SbGa4PAs4 (R3m) by HSE06 => calculated band gap E_g 0.0 eV
Pb2SnS3 (Immm), started as Imm2 by HSE06 => calculated band gap E_g 0.4 eV
C8H26Al2N4 (P-1) by HSE06+D3 => calculated band gap E_g 5.0 eV
Pb4MgSSe4 (I4/m) by r2SCAN => calculated band gap E_g 1.2 eV
stannite Cu2ZnSiTe4 (I-42m), +0.8% biaxial strain in the (001) plane by OFR2 => calculated band gap E_g 0.4 eV; vs observed: unstrained Cu2ZnSiTe4 (stannite, I-42m): band gap = 1.47 eV (300 K, direct)
intermetallic IrCo6Ni5 (Cmmm), uniaxial strain ε = +1.5% along [001] by HISS => calculated band gap E_g 0.0 eV
CuSrBaAsO (Pm), Pm ordered phase, 64% dissimilar pairs by r2SCAN (remark: doubtful: a label or description may not fit the structure that was computed) => calculated band gap E_g 0.8 eV
Fe2CrCSn (P4/mmm), +1% biaxial strain in the (001) plane by HSE06 => calculated band gap E_g 0.0 eV
Mo2PtSe4Te2 (P-6m2) by r2SCAN => calculated band gap E_g 0.0 eV
intermetallic Y2Ga3 (Cmcm) by HSE06 => calculated band gap E_g 0.0 eV
Al2NAs (Pmma), using the Al2NP cell parameters by rev-vdW-DF2 => calculated band gap E_g 0.0 eV
intermetallic HfZr3Zn8 (P3m1) by SCAN+rVV10 => calculated band gap E_g 0.0 eV